low-density amorphous InGaZnO4 (4.75 g/cm³), Zn atom (neighbours O at 1.91, 1.91 and 2.08 Å; H at 1.68 Å; nearest metal Ga at 3.12 Å; 1.68 Å from the defect) at interstitial H (charge -1; as H on metal; nearest metals Zn at 1.7 Å, In at 1.9 Å, In at 3.4 Å, Zn at 3.5 Å and Ga at 3.5 Å) by r²SCAN ΔSCF (remark: not checked against measurements; a learned potential made the glass; usually not the lowest form at this charge; includes a lasting rearrangement of the glass; without the cell's charged background, about 0.2 eV higher per unit of positive charge) => XPS chemical shift ΔE_b of the Zn 2p level relative to its mean in the defect-free film -0.62 eV
amorphous SiO2 with a surface Si-CH3 density of 4.1 nm⁻², etch step (*O)3Si(CH3) + HF(g) + HF(g) → (*O)2SiF(CH3) + *OH + HF(g) (HF breaking the Si-O back bond, with a second HF as the proton's relay), Si site, reactant r(Si-O) = 1.62, 1.64, 1.67 Å and r(Si-C) = 1.85 Å, rupture of the 1.62 Å bond, A_cell = 1.45 nm² by HSE06-D3(BJ)//r²SCAN+rVV10 with a ωB97M-V cluster correction (remark: r2SCAN+rVV10 missed its lab check on barriers; may include the release of crowding strain; one patch of a glass that a learned potential made; one site of one small amorphous model) => ΔE‡ relative to the adsorbed reactants 0.87 eV, transition state energy E_TS referenced to the free reactants 0.05 eV, reverse activation energy relative to the adsorbed products 0.50 eV
β-Si3N4, yttrium replacing silicon, charge +1, spin 1, about Cs symmetry, nucleus: N with 3 Si at 1.74 to 1.78 Å, 2.78 Å from the atom with the most spin, mean of 2 alike by PBEsol on HSE06 geometries => ¹⁴N isotropic hyperfine coupling constant 2.87 MHz, nitrogen-14 anisotropic hyperfine parameter (A∥ − a)/2 3.31 MHz, ¹⁴N NQCC -1.15 MHz, ∫(ρ↑ − ρ↓) dV over the atom's Voronoi cell 0.123 electrons
zb-AlN:Er with Er on 25% of cation sites, 0 GPa, Al36Er12N48 quasirandom supercell, single configuration by LDA (remark: not checked against measurements) => a 4.535 Å
monoclinic ZrO2, osmium replacing zirconium, overall spin moment 1 μB when the defect charge is -1, 0 μB when it is -2 by DD-r²SCAN (remark: the carrier changes its orbital on the way; such barriers missed their lab check, and real ones can be far lower) => classical electron capture barrier at charge -1 from the configuration coordinate diagram 0.01 eV, Marcus-theory energy barrier to electron capture, initial charge -1 0.00 eV
Si0.5Ge0.5(100)(2×1) with two H per dimer (one on each atom), etch step (*Ge)2(*GeH)SiH + H(g) → (*Ge)(*GeH)SiH2 + *Ge• (H• breaking the Si-Ge back bond, from the Si side), at a site with one Si that starts bonded to H at 1.49, Ge at 2.38, Ge at 2.39 and Ge at 2.45 Å, whose 2.39 Å bond breaks, 1.22 nm² cell by r²SCAN+rVV10 (remark: one random arrangement of the alloy) => change in zero-point energy from the separated reactants to the product 0.19 eV
C substituting for Si at the (113) twin boundary in C54 TiSi2, 1.4 solute atoms per nm², with a the shortest axis and c the longest by PBEsol (remark: not checked against measurements) => lowest segregation energy relative to the same kind of site in bulk TiSi2 (negative if bound) -1.90 eV
gaseous MeOCH2CH2OMe, name: 1,2-dimethoxyethane by binary-encounter-Bethe (BEB) theory on Hartree-Fock orbitals with an ωB97M-V threshold (remark: not checked against measurements) => incident electron energy at maximum ionization cross section 84 eV
W_1 on Re(0001) by RPBE (remark: the same calculation in r2SCAN+rVV10 missed its lab check on barriers) => E_a for hopping along the fast-diffusion direction 0.366 eV
amorphous In-Zn oxide (In:Zn = 1:1), Zn atom (bonded to 4 O at 1.91 to 2.03 Å) (the highest in coupling of 3 such), defect-free, quenched sample 1 by r²SCAN with semicore states (remark: such values missed their lab check; a learned potential made the glass; the sign means little, as η is near 1) => ⁶⁷Zn C_Q 14.9 MHz
Si2CN4 in Aea2, no. 41, arsenic at an interstitial site by DD-RSH-CAM (remark: a lower state may be missing; a further charge may be stable; the carriers may be the host's own; a charge may not be stable; this method missed its lab check) => minimum stable charge state -3 e
antipolar orthorhombic (Pbca) ZrO2 with Al on 18.8% of the cation sites and compensating vacancies on 4.69% of the O sites, stress-free, one quasi-random Zr26Al6O61 cell by HSE06 on r²SCAN+rVV10 geometries (remark: not checked against measurements; the polar phase is strongly distorted) => ΔE vs. Pca2_1 -2.5 meV per formula unit
atomic O adsorbed on GaN(10-10), with one F on each top Ga and one H on each top N, coverage of 1.01 nm⁻² by RPBE-D3//r²SCAN+rVV10 (remark: not checked against measurements; a bond of the surface opens) => E_ads (negative for stable adsorption) -2.01 eV, ΔE_ads relative to ½ O2(g) 0.89 eV
bare tungsten(110), reaction Mo(CO)6 → Mo(CO)5* + CO* at a full inhibitor layer of trimethylamine (bound by NMe3 → C3H8N* + ½ H2; 3.4 per nm²), slab cell with a surface area of 1.48 nm² by r²SCAN+rVV10 (remark: not checked against measurements; other bonds change too; the inhibitors move aside, over an unknown barrier) => reaction energy from the separated reactants to the adsorbed products -4.46 eV
surface reaction CFO_ads → CF_ads + O_ads on single-crystal Cu(111) by rev-vdW-DF2 (remark: this method missed its lab check) => forward activation barrier from the adsorbed reactant 2.15 eV
a-Al2O3 with an OH site density of 7.2 sites/nm², reaction [C3H4F3S]* + MoCl5 → Cl* + [C3H4F3S]MoCl4 at a full inhibitor layer of CF3C2H4SH (bound by CF3C2H4SH + OH* → C3H4SF3* + H2O; 2.7 per nm²), 1.11 nm² periodic slab, gas held at 10 Pa by transition-state theory on r²SCAN+rVV10 (remark: not checked against measurements; no saddle was found; one patch of a glass that a learned potential made; the products lie above the transition state; the slab has a lower form; with estimated vibrations) => log10 of the site-normalized net reaction rate in s⁻¹ at 250 °C, with competing channels neglected 4.1, log10 of the site-normalized net reaction rate in s⁻¹ at 400 °C, with competing channels neglected 4.1, log10 of the site-normalized net reaction rate in s⁻¹ at 550 °C, with competing channels neglected 4.0
hydroxylated m-HfO2(-111) slab with 2.3 singly coordinated and 2.3 bridge-bonded OH groups per nm² of surface, surface Hf atom (bonded to 6 O, and to O of the adsorbate; 1.8 Å below the adsorbate-free surface's top heavy atom) beside the adsorbed product of the step O-MoF5* + H2O → O-MoF4(OH)* + HF (earlier: MoF6 binds at O-H and loses F as HF), surface coverage 0.76 nm⁻² by r²SCAN ΔSCF on r²SCAN+rVV10 geometries (remark: its lab check passed, but had no case like this; its calibration, in a metal, may not carry over; the product may have lower forms; less sure for a transition metal in a compound) => Hf 4f7/2 BE (vs. E_vac of the adsorbate-free surface, one-point calibration to experiment) 21.49 eV
reaction Ru(tmm)(CO)3* → Ru(CH2C(CH)CH2)(CO)3* + H* on Ru(0001) precovered with 1.9 tmm per nm², 1.59 nm² cell, tmm: trimethylenemethane by harmonic transition-state theory on optB88-vdW//rev-vdW-DF2 (remark: the same calculation in rev-vdW-DF2 missed its lab check on clean surfaces' barriers; may be too fast, as any rise to the separated fragments isn't counted) => log10(k_f/s⁻¹) at 200 °C 8.7, log10(k_f/s⁻¹) at 300 °C 9.4, log10(k_f/s⁻¹) at 400 °C 10.0, log10 of the reactive sticking coefficient at 300 °C, neglecting site blocking by the layer 0.0
isolated Cd atom on defective free-standing ML 1H-WS2 (one V_S, upper S sublayer), as adsorbed, incident from above by r²SCAN+rVV10 => net atomic charge of Cd from Bader analysis 0.31 e, atomic moment of cadmium by Hirshfeld analysis 0.67 μB, total magnetic moment 2 μB, shortest Cd-W distance 3.06 Å
gas-phase dissociative ionization e⁻ + MoO2MeCl → MoO2Me⁺ + Cl + 2 e⁻ by ωB97M-V//ωB97X-D3(BJ) (remark: not checked against measurements) => thermodynamic threshold energy at 0 K 13.10 eV
3C-SiC in F-43m, no. 216, gadolinium replacing silicon by DD-RSH-CAM (remark: this charge state isn't settled) => distance between Gd and its nearest neighbor C in the +2 charge state 2.26 Å, displacement of Gd from the lattice site in charge state +2 0.22 Å, distance between Gd and its nearest neighbor C in the +1 charge state 2.24 Å, displacement of Gd from the lattice site in charge state +1 0.24 Å, distance between Gd and its nearest neighbor C in the 0 charge state 2.23 Å, displacement of Gd from the lattice site in charge state 0 0.19 Å
Mo(111) with adsorbed CCCHCHCCHO by optB88-vdW//rev-vdW-DF2 (remark: the same calculation in rev-vdW-DF2 missed its lab check) => energy of formation from CH4(g), H2O(g) and H2(g) 4.57 eV
Si, boron at an interstitial site, overall spin moment 1 μB when the defect charge is 0, 0 μB when it is -1 by DD-r²SCAN (remark: one charge is never the lowest (negative U); such values missed their lab check) => FWHM at 0 K of the luminescence from hole capture by a centre of charge -1 0.16 eV
aqueous conversion of [Mn(C3H4N2)(H2O)5]²⁺ (octahedral, sextet, ligand bound by 1 ring N, protonated at ring N) to [Mn(C3H4N2)(H2O)4]²⁺ (trigonal bipyramidal, sextet, ligand bound by 1 ring N, protonated at ring N), balanced by liquid water; ligand, in any protonation state: imidazole by ωB97M-V/SMD//B3LYP-D4 with no outer waters (remark: not checked against measurements) => standard free energy change ΔG° at 25 °C 10.8 kJ/mol
the Σ11 (77-1)/(-5-57)[1-10] asymmetric tilt grain boundary in rock-salt MgO by HSE06 (remark: from thin grains and few k-points, so it can be tenths of an eV off; the two grains' band edges are offset, which narrows the gap) => theoretical band gap 4.06 eV, highest occupied state energy referenced to the bulk valence-band maximum 0.78 eV, E_LUL − E_CBM,bulk -1.40 eV
bismuth tantalum sulfide Bi2Ta3S6 in P63/mcm, no. 193, r2SCAN lattice parameters and atomic positions by r²SCAN with spin–orbit coupling => mean Fermi velocity v_F 3.55 ×10⁵ m/s
NH2OH binding to [Ce(H2O)8]³⁺ in water (giving [Ce(NH2OH)(H2O)7]³⁺ + H2O), ligand, in any protonation state: hydroxylamine by ωB97M-V/C-PCM//B3LYP-D4 with no outer waters (remark: the same calculation in ωB97M-V/SMD missed its lab check) => log10 of the stability constant at 25 °C 2.0
gas-phase dissociation MoMeF3⁻ → MoF3⁻ + CH3 by ωB97M-V//ωB97X-D3(BJ) (remark: not checked against measurements; a ground state's spin is unsure) => fragmentation energy at 0 K 2.41 eV
clean RuAl(110), N atom (bonded to 2 C and Si, and to Ru of the surface) of intact adsorbed SiH3(NMe2), surface coverage 1.00 nm⁻² by r²SCAN ΔSCF on r²SCAN+rVV10 geometries (remark: its lab check passed, but had no case like this; at best metastable, as a reacted form is lower) => E_B(N 1s) (E_F = 0, calibrated to one experimental line) 399.52 eV
Ti at the coincidence interface of Cu(111) with C-terminated 3C-SiC(-1-1-1), one solute atom per 0.72 nm², matched at 13:9 surface cells, rotated by 13.9°, SiC strained by -1.4% and -1.4% by r2SCAN (remark: this method missed its lab check; an idealized interface, with no sites tried inside the SiC) => Rice-Wang change in work of separation per solute atom, solute on the Cu fracture surface (negative if embrittling) 1.79 eV, change in ideal work of separation per area, solute remaining on the Cu surface 0.40 J m⁻²
the reaction CHCHCHCHCHCH* → CHCHCHCHCHC* + H* on Co(0001) by r²SCAN+rVV10//rev-vdW-DF2 (remark: not checked against measurements; its magnetic state may differ from rev-vdW-DF2's) => reaction energy at infinite separation of the adsorbed species 0.09 eV
amorphous InGaZnO_x (In/Ga/Zn molar ratio 3/2/1), O atom (bonded to 3 In; 2.53 Å from the defect) at an O vacancy (charge +2; the missing O was bonded to 4 In; nearest metals In at 2.4 Å, In at 2.6 Å, In at 2.6 Å, In at 2.7 Å and Ga at 3.8 Å) by r2SCAN (remark: not checked against measurements; a learned potential made the glass; without the cell's charged background, about 0.2 eV higher per unit of positive charge; with the core hole its sign may differ) => initial-state ΔBE(O 1s) vs. the O mean in the defect-free film 0.12 eV, O 1s binding energy shift in the initial-state approximation, relative to the same atom without the defect 0.41 eV